Formula, Symmetry, Case, Theory, Result
In3GaSb2Bi2, Cm, -, DFT (PBEsol), mean distance from the Ga site to its 4 nearest neighbours 2.715 Å
tetragonal CuSr2Cl4I2, "I4/mmm, No. 139", 4.5 GPa, rVV10, volume 28.3 Å³/atom